First-principles data

Hf2Se3Te (#6) was studied in r2SCAN+D3(BJ), where its E_form equals -1.4 eV/atom.

Within hybrid DFT (HSE06), HfRhNiZn (#119) (remark: doubtful: it includes the strain energy of another functional's geometry) is found to have an E_form of -0.7 eV/atom.

Within rVV10, an atomically thin sheet of BiSbSe2Te (#11) (1L) is found to have an E_form of -0.2 eV/atom.

MgLa2Pt2Al3 (#8) was studied in MS0 (remark: doubtful: it includes the strain energy of another functional's geometry), where its E_form equals -0.9 eV/atom.

Within optPBE-vdW, VSn3S3Se5 (#6) (remark: doubtful: it includes the strain energy of another functional's geometry) is found to have an E_form of -0.5 eV/atom.

CaMgPt2Al2 (#164) was studied in DFT (PBEsol), where its E_form equals -0.9 eV/atom.

NiSn2 (#62) was studied in DFT (PBEsol), where its E_form equals -0.2 eV/atom.

Zr3TiS4Se4 (#8) was studied in vdW-DF-C09 (remark: doubtful: it includes the strain energy of another functional's geometry), where its E_form equals -1.5 eV/atom.

Heusler HfNi2Sn was studied in r2SCAN+rVV10, where its E_form equals -0.5 eV/atom.

Al5P2AsSb2 (#44) was studied in optB86b-vdW (remark: doubtful: it includes the strain energy of another functional's geometry), where its E_form equals -0.4 eV/atom.

Within DFT (PBEsol), KBr2 (C2/m) is found to have an E_form of -1.3 eV/atom.

Within optPBE-vdW, Zr3Co2Cu (P4/mmm) (remark: doubtful: it includes the strain energy of another functional's geometry) is found to have an E_form of -0.3 eV/atom.